Simulation summary

PBEsol ΔSCF on r2SCAN+rVV10 geometries predicts that a surface As atom (bonded to 3 Ga, and to Ta of the adsorbate; 0.1 Å below the adsorbate-free surface's top heavy atom) beside intact adsorbed Ta(NMe2)5 on clean GaAs(110) (θ = 0.74 nm⁻²) (remark: its lab check passed, but had no case like this) has a ΔE_B(As 3d5/2) relative to the substrate line of -0.28 eV.